Within PBEsol ΔSCF on r2SCAN+rVV10 geometries, an N atom (in C6H18N3O3Zr; bonded to 2 C and Zr; one of 3 alike) of the adsorbed product of the step O-Zr(NMe2)3* + O3 → O-Zr(NMe2)2(NMeCH2-OOOH)* (earlier: Zr(NMe2)4 binds at O-H and loses NMe2 as HNMe2) on α-cristobalite SiO2(101) with 4.9 single silanols per nm² (coverage 0.61 per nm²) (remark: not checked against measurements; the product may have lower forms) is found to have a N 1s BE shift vs. N bonded to 2 C and Zr in TDMAZ vapor of 0.47 eV.
Within HSE06 ΔSCF on r2SCAN+rVV10 geometries, an N atom (bonded to 2 H and C, and to Hf of the surface; donating an H bond to O) of intact adsorbed MeNH2 on OH-terminated m-HfO<sub>2</sub>(-111) (terminal OH: 2.3 nm⁻², bridging OH: 2.3 nm⁻²) (coverage = 0.76/nm2) (remark: not checked against measurements) is found to have a core-level N 1s binding-energy shift (relative to N bonded to 2 H and C in gaseous MeNH2) of -0.35 eV.
An N atom (bonded to 3 Si at 1.71 to 1.83 Å; 4.8 Å from the defect's centre; 5.3 Å into the amorphous Si3N4 from the interface at the N face (000-1) of GaN) at an N vacancy (charge -1; 5.1 Å into the amorphous Si3N4 from the interface at the Ga face (0001) of GaN) in a stack of slab of GaN with Si<sub>3</sub>N<sub>4</sub>-covered polar faces was studied in r2SCAN ΔSCF on HSE06 geometries (remark: atoms' shifts narrowly missed their lab check; one small model of the interface; includes a wider rearrangement of the stack; atoms move off their sites; a lower structure may be missing), where its change in the same atom's N 1s binding energy on introducing the defect equals -0.44 eV.
Within PBEsol ΔSCF on r2SCAN geometries, Ca on Al's site next to a vacancy of N in wurtzite AlN (P63mc) (charge -2, atom: N with 3 Al at 1.82 to 1.84 Å and 1 Ca at 2.23 Å, 2.2 Å from the defect) (remark: such values missed their lab check) is found to have a N 1s core-level shift relative to the perfect crystal of -1.84 eV.
An N atom (in a molecule with no bond to the surface; bonded to 2 C and Sn; accepting an H bond from N; one of 4 alike) of intact adsorbed Sn(NMe2)4 on β-Si3N4(0001) with 6.0 NH2 and 6.0 NH per nm² (coverage 0.67 per nm²) was studied in r2SCAN ΔSCF on r2SCAN+rVV10 geometries (remark: not checked against measurements), where its N 1s core-level shift relative to N bonded to 2 C and Sn in gas-phase Sn(NMe2)4 equals -0.45 eV, its N 1s BE shift (initial-state only, vs. N bound to 2 C and Sn in TDMASn gas) equals 0.29 eV and its relaxation contribution to the N 1s BE shift relative to N bonded to 2 C and Sn in the free Sn(NMe2)4 molecule equals -0.74 eV.
Within r2SCAN ΔSCF on r2SCAN+rVV10 geometries, an N atom (in C4H12N2Ti; bonded to 2 C and Ti) of the adsorbed product of the step Ti(NMe2)3* → Ti(NMe2)2* + NMe2* (earlier: Ti(NMe2)4 dissociates at its bond to NMe2) on W(110) (clean surface) (coverage = 0.88/nm2) (remark: not checked against measurements; the product may have lower forms; the hole is probably overscreened in this small cell) is found to have a N 1s BE shift vs. N bonded to 2 C and Ti in Ti(NMe2)4(g) (adsorbate-free surface WF added) of -0.18 eV and a final-state (screening) part of the N 1s shift (relative to N bonded to 2 C and Ti in gaseous Ti(NMe2)4, after adding the adsorbate-free surface's work function) of -1.77 eV.
An N atom (bonded to 2 C and Hf; one of 2 alike) of intact adsorbed HfCp(NMe2)3 on bare, unpassivated (110) InP (coverage = 0.68/nm2) was studied in PBEsol ΔSCF on r2SCAN+rVV10 geometries (remark: not checked against measurements), where its core-level N 1s binding-energy shift relative to N bonded to 2 C and Hf in gaseous HfCp(NMe2)3, a mean over 3 such atoms equals 0.41 eV.